hybrid DFT (HSE06) gives a (101) slab of Mg-Pd-Al compound MgPd₅Al₄ (space group No. 123) (8.9 Å slab) a density of states within about 0.2 eV of the Fermi energy of 0.301 states/eV per atom.

DFT-PBEsol predicts that FeLuNO (space group No. 123) has a formation energy per atom of -1.46 eV atom⁻¹.

HSE12s predicts that a neutral Ta-on-Ti antisite defect (TaTi) in titanium aluminum tantalum carbide (TiAlTa₂C₄) (space group No. 10) (32-atom host supercell) has a density of states within about 0.4 eV of the Fermi energy of 0.193 states/eV per atom.

WC gives the Au-Ag-In compound Au₃Ag₂In₃ (space group No. 193) a density of states within about 0.4 eV of the Fermi energy of 0.283 states/eV per atom.